[r²SCAN] orthorhombic lithium dysprosium oxide (LiDyO2) in Pnma: energy separation ΔE to the next valence band = 0.00 eV
[r²SCAN] KYP4O12 in P21: energy separation ΔE to the next valence band = 0.01 eV
[r²SCAN] monoclinic calcium oxide (CaO2) in C2/c: energy separation ΔE to the next valence band = 0.51 eV
[r²SCAN+rVV10] triclinic C3H7O2N in P-1: energy separation ΔE to the next valence band = 0.03 eV